{"compound": "amorphous In-Ga-Zn oxide (In:Ga:Zn = 1:1:2)", "system": "Zn atom (neighbours O at 1.98, 1.99 and 2.01 Å; H at 1.67 Å; nearest metal Zn at 2.73 Å; 1.67 Å from the defect) at an O vacancy holding one H (charge +1; as H on metal; the missing O was bonded to 1 In, 1 Ga and 2 Zn; nearest metals Zn at 1.9 Å, Zn at 1.9 Å, In at 2.3 Å, Ga at 2.9 Å and Ga at 3.6 Å)", "method": "LAK on r2SCAN geometries", "remark": "such values missed their lab check; a learned potential made the glass", "C_Q(⁶⁷Zn) [MHz]": 23.2, "ηQ": 0.29}
{"compound": "product complex of the gas-phase reaction Hf(CH3O)3Cp + SiH3OH → Hf(OSiH3)(CH3O)2Cp + CH3OH", "system": "singlet; second reactant: a molecular model of a lone silanol, in its smallest model; surface modeled: silica", "method": "r2SCAN-D4//ωB97X-D3(BJ)", "remark": "not checked against measurements", "H − H(separated reactants) at 298 K [kJ/mol]": -62.1}